DFT results

monoclinic ZrO2, missing O atom complexed with an Al-on-Zr substitution, charge +2, spin 1/2, on the O site with 3 Zr at a mean 2.09 Å, about C1 symmetry, nucleus: Zr with 6 O at 2.02 to 2.22 Å, 2.15 Å from the atom with the most spin by DD-PBE0 on HSE06 geometries (remark: the isotropic part lacks core polarization) => Zr-91 spin-dipolar hyperfine constant A_dip (A∥ = A_iso + 2A_dip) 0.49 MHz
interstitial H near the interface of amorphous La2O3 on amorphous SiO2, 1.8 Å into the amorphous La2O3 from interface 2, bonded to 1 O at charge +1, bonded to 3 La at charge -1 by HISS (remark: one site in one model; includes a wider rearrangement of the stack; not converged with the cell's size; the same calculation in HSE06 missed its lab check) => +1/-1 CTL referenced to the VBM of amorphous La2O3 3.45 eV
a shorted capacitor of wurtzite Al0.67Sc0.33N (0001) between Mo(110) electrodes, 8 cation planes thick, ordered alloy with zigzag chains of the rarer cation, bcc Mo strained to fit the film, abrupt single-domain model, with 1/3 N removed for each outermost cation at its top interface, polarized toward the top interface by TASK on r2SCAN+rVV10 geometries (remark: not checked against measurements) => internal electric field along the film normal (positive along the polarization) -0.4 MV/cm
reaction Rh(EtCp)(CO)2* → Rh(EtCp)(CO)* + CO* on Rh(111) precovered with 1.3 (EtCp) per nm², supercell area of 1.57 nm² by harmonic transition-state theory on r2SCAN+rVV10//rev-vdW-DF2 (remark: the same calculation in rev-vdW-DF2 missed its lab check on clean surfaces' barriers; the slab's lower magnetic state isn't used; may be too fast, as any rise to the separated fragments isn't counted) => log10 of the forward rate constant in s⁻¹ at 200 °C 11.8, log10 of the forward rate constant in s⁻¹ at 300 °C 11.9, log10 of the forward rate constant in s⁻¹ at 400 °C 12.0, log10(reaction probability per collision from the gas) at 300 °C, site blocking by the layer ignored 0.0
amorphous multicomponent oxide with In, Ga and Zn cations in a mole ratio of 1:3:2, O atom (bonded to 1 In and 3 Zn; to 1 In and 2 Zn without the defect; 2.93 Å from the defect) at interstitial H (charge -1; as a hydroxyl; nearest metals Ga at 2.3 Å, Zn at 2.5 Å, Zn at 3.0 Å, In at 3.2 Å and Zn at 3.4 Å) by r2SCAN (remark: such values missed their lab check; a learned potential made the glass; metals trap two of the electrons, and in HSE06 such forms are almost never as stable as charge +1) => ¹⁷O C_Q -2.79 MHz, asymmetry parameter η of the electric field gradient tensor 0.54
dissociation of adsorbed MoO2Br2 into adsorbed MoO2Br and Br on CO-precovered Mo(110) (10.7 CO per nm²), supercell area of 1.12 nm² by harmonic transition-state theory on rev-vdW-DF2 (remark: this method missed its lab check on clean surfaces' barriers; it may split as it lands; the saddle has no imaginary mode on a rigid slab; may be too fast, as any rise to the separated fragments isn't counted) => log10 of the forward rate constant in s⁻¹ at 200 °C 7.1, log10 of the forward rate constant in s⁻¹ at 300 °C 7.9, log10 of the forward rate constant in s⁻¹ at 400 °C 8.5
monolayer MoS2 with 8.6 O per nm² added, recoil ejection of SO from the surface, SO launched as a whole along the outward normal, its S having 2 bonds to surface O and lying 3.25 Å below the outermost atom, 1.40 nm² surface cell, T = 0 K by PBEsol on r2SCAN geometries (remark: not checked against measurements) => single-point removal energy of neutral SO with no geometry optimization 4.70 eV
bare Al(111), surface Al atom (bonded to H and 6 Al; 0.3 Å above the adsorbate-free surface's top heavy atom) beside the adsorbed product of the step SiH3* → SiH2* + H* (earlier: SiH4 dissociates at its bond to H), coverage 0.91 per nm² by PBEsol ΔSCF on r2SCAN+rVV10 geometries (remark: its lab check passed, but had no case like this; the product may have lower forms) => Al 2p3/2 binding energy (referenced to the Fermi level, calibrated to one measured line) 72.51 eV, E_B(Al 2p3/2) − E_B(substrate Al 2p3/2) -0.13 eV
the reaction SiH3Br* → SiH3* + Br* on ScSi(010) by non-spin-polarized r2SCAN+rVV10//rev-vdW-DF2 (remark: the same calculation in rev-vdW-DF2 missed its lab check; these minima needn't be the lowest) => intrinsic forward barrier from the minimum immediately before the transition state 0.016 eV, transition-state energy relative to the local minimum just after it on the reaction path 0.534 eV
SiO2/4H-SiC(1-100) interface with one nearby Si atom replaced by C, 0.3 Å from interface 1 in a-SiO2, coordinated by 1 C and 3 O by HSE06 (remark: one site in one model; this method missed its lab check) => spacing of the (q/q−1) and (q+1/q) charge transition levels, U_eff = ε(q/q−1) − ε(q+1/q), at q = +1 -0.12 eV
GaAs in F-43m, Au_Ga at the Ga core of the Lomer edge dislocation, Burgers vector 1/2⟨110⟩, line along ⟨110⟩, glide plane (001), core structure: 5/7 ring, one defect per 16.0 Å of line by r2SCAN (remark: the crystal between the cell's cores is strongly sheared) => Au nearest-neighbour distance at the dislocation core (q = -1) 2.48 angstrom, Löwdin charge on Au at the dislocation core in charge state -1 0.64 e, Hirshfeld moment on the Au atom at the dislocation core (q = -1) 0.18 μ_B, distance r from the core center, most stable site, charge state -1 8.9 angstrom, Voronoi excess volume, before segregation, of its most favourable core site at charge -1 1.5 %
HfZrO4 in Pc, N-on-O substitution complexed with an Al-on-Zr substitution, polar orthorhombic phase, Hf and Zr in alternate (001) planes, charge -1, spin 1/2, on the O site with 1 Hf and 2 Zr at a mean 2.11 Å, about C1 symmetry, nucleus: Zr with 6 O at 2.02 to 2.35 Å and 1 N at 2.25 Å, 2.25 Å from the atom with the most spin by r2SCAN on HSE06 geometries (remark: the isotropic part lacks core polarization; in a test radical the isotropic part was over 25% off the all-electron value) => Zr-91 spin-dipolar hyperfine constant A_dip (A∥ = A_iso + 2A_dip) -0.75 MHz